First-principles data

Q: What does Boltzmann equation in PET-MAD, on a structure that the potential relaxed and DFT didn't give for PdPt3S4 (#84) (temperature: 300)?
A: The directionally averaged lattice contribution to the thermal conductivity at room temperature (MLFF + BTE) is 22.73 W/m·K, the largest eigenvalue of the κ_l tensor at room temperature (MLIP + BTE) is 23.18 W/m·K, the smallest eigenvalue of κ_lat (ML potential, phonon BTE, T = 300 K) is 21.83 W/m·K, the lattice thermal conductivity anisotropy ratio κ_max/κ_min at room temperature (BTE, machine-learned potential) is 1.06, the isotopically pure mean κ_L at room temperature (MLIP, BTE) is 24.82 W/m·K and the MLIP-BTE average phonon linewidth normalized by frequency at room temperature is 0.25 %.

Q: What does r2SCAN meta-GGA give for In6Ga (#57)?
A: The calculated density is 6.97 g/cc, the cohesive energy of the solid is 2.42 eV per atom and the D(E_F) is 0.45 per eV per atom.

Task: estimate the r²SCAN+rVV10 result for SrPo2O2(BO3)2 (#166).
Answer: cell volume per atom 12.0 A^3/atom

Task: estimate the r2SCAN meta-GGA result for AgInSiTe4 (#82).
Answer: calculated density 5.55 g/cc, energy above the lowest-energy combination of other phases -3 meV per atom and cohesive energy of the solid 2.98 eV per atom

Q: What does r2SCAN meta-GGA give for a (2-1-11) slab of Ag2Al7 (#162)?
A: The surface energy is 0.80 J/m².

Q: What does r²SCAN+rVV10 give for a (100) slab of ordered Cd0.5Zn0.5As2 (#22)?
A: The surface energy is 0.65 J/m².

Q: What does r²SCAN+U give for CuZnO2 (#115) (remark: the magnetic order is undecided)?
A: The maximum magnetic moment on an individual atom is 0.68 Bohr magnetons, the net magnetization is 0.27 T and the E(lowest non-FM order) − E(FM) is 0.0 meV per magnetic atom.

Q: What does r²SCAN+rVV10 give for K3As6P (#76)?
A: The theoretical minimum direct band gap is 2.06 eV.